Simulation summary

NaS2TlZn [C2/m, No. 12], at the lattice parameters of NaTlCdS2 / evGW0@PBEsol / calculated lowest direct bandgap 2.298 eV
C2HfSiTa2 [I4mm, No. 107], at the lattice parameters of Ta2NbC2Si / DFT (PBEsol) / near-Fermi-level density of states (DOS, window half-width ≈ 0.2 eV) 0.356 states/eV per atom
Y2Sc3N5 [C2/m] / PET-MAD-S 1.6 (machine-learned potential) / E_form -2.1 eV per atom
NO2SrTa [P4mm, No. 99] / HSE06 hybrid DFT (remark: doubtful: two programs disagree under PBEsol) / calculated band-gap energy 2.6 eV [measured: NO2SrTa (I4/mcm): optical gap = 2.1 eV (powder, diffuse reflectance onset)]
Al2InN4Sc [C2/m, No. 12] / WC / calculated band-gap energy 1.9 eV
SSeZr4 [P-6m2, No. 187] / SOGGA (remark: doubtful: the average over energy may be far from the value at the Fermi level itself, and can even change the other way) / near-Fermi-level density of states (DOS, window half-width ≈ 0.2 eV) 0.528 states/eV per atom
AlEr2La [P4/mmm, No. 123], at the lattice parameters of LaEr2In / DFT (PBEsol) / mean nearest-neighbour (NN) spacing 3.249 Å / Al-site bond length averaged over the 12 nearest neighbours 3.286 Å
Zr3Al [P63/mmc] / r2SCAN meta-GGA / calculated band-gap energy 0.0 eV [measured: Zr3Al (Pm-3m): band gap = 0 eV (a metal, no gap)]